Simulation summary

InAlP2 in P-4m2, No. 115, Sr_Al center
functional: r2SCAN with HSE06 band edges
remark: this method missed its lab check
(0/−1) thermodynamic transition level above the valence band edge: 0.51 eV
(0/−1) thermodynamic transition level below the conduction band edge: 1.75 eV

amorphous indium gallium zinc oxide with an atomic ratio of In:Ga:Zn = 3:1:1, O atom (of a hydroxyl; neighbours Zn at 1.98 Å (which has 4 O), In at 2.10 Å (5 O); H at 0.973 Å; 0.97 Å from the defect) at interstitial H (charge +1; as a hydroxyl; nearest metals Zn at 2.4 Å, In at 2.6 Å, In at 2.7 Å, In at 2.8 Å and In at 3.4 Å)
functional: r2SCAN with a full core hole
remark: such values missed their lab check; a learned potential made the glass
O K-edge XAS onset shift vs. the same atom in the defect-free structure: 2.22 eV
O K-edge NEXAFS centroid shift referenced to the same atom without the defect: 0.84 eV

amorphous Ga-Zn oxide (Ga:Zn = 1:1), metal atom (of those within 4 Å) whose 1s level changes most at an O vacancy (charge +2)
functional: LAK ΔSCF on r2SCAN geometries
remark: not checked against measurements; a learned potential made the glass; without the cell's charged background, about 0.2 eV higher per unit of positive charge; some sites include a lasting rearrangement of the glass
mean Ga 2p core-level binding-energy shift over 9 Ga sites (relative to the Ga mean in the defect-free film): 0.81 eV
ΔEB(Ga 2p) relative to the Ga average in the defect-free film (minimum of 9 Ga sites): 0.43 eV
Ga 2p core-level binding energy shift relative to the Ga average in the defect-free film (maximum over 9 sites where the atom is Ga): 1.14 eV

Pd_1 on Al(111)
functional: transition-state theory on r2SCAN+rVV10
remark: this method missed its lab check on barriers; only a scale, as the barrier is under 3 kT
single-path hopping rate in the most favorable direction at 25 °C: 2.6e+11 s⁻¹
single-path hopping rate in the most favorable direction at 100 °C: 4.1e+11 s⁻¹
single-path hopping rate in the most favorable direction at 250 °C: 6.8e+11 s⁻¹
single-path hopping rate in the most favorable direction at 400 °C: 9.1e+11 s⁻¹

amorphous indium gallium zinc oxide with an atomic ratio of In:Ga:Zn = 2:1:3, In atom (bonded to 5 O; 2.79 Å from the defect) at interstitial H (charge -1; as a hydroxyl; nearest metals Ga at 2.3 Å, Zn at 2.6 Å, Ga at 2.6 Å, In at 2.8 Å and In at 2.8 Å)
functional: HSE06 on r2SCAN geometries
remark: such values missed their lab check, which had only other elements; a learned potential made the glass; metals trap two of the electrons, and in HSE06 such forms are almost never as stable as charge +1; includes a lasting rearrangement of the glass
indium-115 quadrupolar coupling C_Q: 220 MHz

gaseous HfCp2Br2, name: dibromobis(cyclopentadienyl)hafnium
functional: G0W0@ωB97X-D3(BJ)//ωB97X-D3(BJ)
remark: not checked against measurements
EB of occupied level 1 (numbered from the HOMO, degenerate levels grouped): 8.6 eV
EB of occupied level 2 (numbered from the HOMO, degenerate levels grouped): 9.0 eV
EB of occupied level 3 (numbered from the HOMO, degenerate levels grouped): 10.1 eV
EB of occupied level 4 (numbered from the HOMO, degenerate levels grouped): 10.4 eV
EB of occupied level 5 (numbered from the HOMO, degenerate levels grouped): 10.6 eV
EB of occupied level 6 (numbered from the HOMO, degenerate levels grouped): 10.8 eV

β-silicon carbide, Pt_i center, q = +2, defect density 1×10²⁰ cm⁻³, RTA at 300 K, without phonon-carrier scattering
functional: r2SCAN + T-matrix and Boltzmann transport
remark: this method missed its lab check on dopants that give free carriers; the defect's scattering is probably a little low; may not be converged in the phonon mesh
ν at 50% cumulative κL: 5.2 THz
MFP below which phonons contribute 50% of the lattice thermal conductivity: 98 nm

O vacancy with added F near the amorphous SiO2/amorphous InGaZnO4 interface, in the amorphous SiO2, 0.1 Å away from interface 2
functional: TASK
remark: one site in one model; shallow levels aren't counted
stable charge state at the VBM of amorphous InGaZnO4: 1 e
q at EF = E_CBM of amorphous InGaZnO4: -1 e

unmodified AlN (10-10) surface, ordered monolayer of the phosphonic acid C11H26NO3P (R-PO(OH)2 → RPO3H* + H*, R = 11-aminoundecyl, H* on a surface anion), molecular coverage 4.32 nm⁻², 2 per periodic cell
functional: rev-vdW-DF2
remark: this kind of calculation missed its lab check; such tilts were far too large; protons moved, so the layer isn't quite the equation's product; the molecules pull a cation off the surface, and may etch it
average chain tilt angle with respect to the surface normal: 40 °

V2AlC (vanadium aluminum carbide) in P6_3/mmc, No. 194, O bound to the Al vacancy, O coordinated by 2 Al and 2 V
functional: r²SCAN
q_Bader(O): -1.64 e
volume of the O atom's Bader basin: 12.6 Å3

tetragonal strontium titanium oxide in I4/mcm, No. 140, Mo_Ti center, N↑ − N↓ equivalent to 0 μB at q = +2 and 1 μB at q = +1
functional: DD-r2SCAN
remark: the carrier changes its orbital on the way; depends on the cell's size; may include a distortion of the host itself; from an extrapolated curve; such barriers missed their lab check, and real ones can be far lower
height of the crossing point above the initial-state minimum in the configuration coordinate diagram, electron capture at q = +2: 0.00 eV

MgO (magnesia), B_Mg–B_Mg pair, charge -1, C2v symmetry, local vibrational mode: the 3rd highest of 5, shared by the defect's B and B
functional: r²SCAN
modal KE fraction on the other defect B: 0.30
fraction of the mode's kinetic energy on one of the two B atoms of the defect: 0.27
fraction of the mode's kinetic energy on an O atom 1.45 Å from the defect's B (larger fraction of 2 such atoms): 0.15
kinetic energy distribution (KED) fraction for the more weakly contributing of 2 O atoms located 1.45 Å from the defect B: 0.13
fraction of the mode's kinetic energy on an O atom 1.51 Å from the defect's B (larger fraction of 2 such atoms): 0.04
kinetic energy distribution (KED) fraction for the more weakly contributing of 2 O atoms located 1.51 Å from the defect B: 0.04